Computed values

[r2SCAN] GeO8SiZr2 in Imm2: energy per atom referenced to the Cmm2-ordered phase with 60% unlike pairs = 4.879 meV/atom